Calculated properties

[DFT-PBEsol] orthorhombic ordered Ba₀.₅Ca₀.₅Mg₂Bi₂ (space group No. 65): mean atomic volume = 30.3 Å³/atom
[PET-OMAD-S (machine-learned potential)] tetragonal Nb₅Se₄ (space group No. 87), lutetium-on-niobium substitution (Lu_Nb) (12-fold site), 1/15 substitution: substitution energy = 0.48 eV
[SevenNet-0 (machine-learned potential)] (110)-oriented tetragonal Ag₄AuZn₄ surface (space group No. 139), 18.6 Å thick layer: surface energy σ = 0.81 J/m^2
[SOGGA] monoclinic CoNiPdPt₃Si₆ (space group No. 6): electronic density of states near the Fermi level (within about 0.4 eV) = 0.164 states/eV per atom
[DFT-HSE06] (0001)-oriented hexagonal iridium surface (space group No. 194), 15.5 Å thick layer (remark: doubtful: it includes the strain energy of another functional's geometry): surface energy σ = 2.91 J/m^2
[DFT-r2SCAN] CaGeO3 perovskite (space group Pnma), As substituting for Ge, 1 in 8: lattice constant a = 5.316 Å, length of lattice vector b = 7.483 Å, c = 5.284 Å, mean dopant-site bond length (CN = 6) = 1.908 Å, relative change in volume per atom = 1.501 %
[DFT-PBEsol] Pt2Si (space group P31m), Ta substituting for Pt (11-fold site), 1 in 18: electronic density of states near the Fermi level (within about 0.4 eV) = 0.289 states/eV per atom
[DFT-HSE06] tetragonal CCo₂FeSc (space group No. 123), aluminum-on-cobalt substitution (Al_Co), 1/12 substitution: electronic density of states near the Fermi level (within about 0.4 eV) = 0.213 states/eV per atom, spin polarization near EF = -30.03 %, total spin magnetic moment of the cell = 27.93 μ_B, maximum atom-resolved spin moment = 2.467 μ_B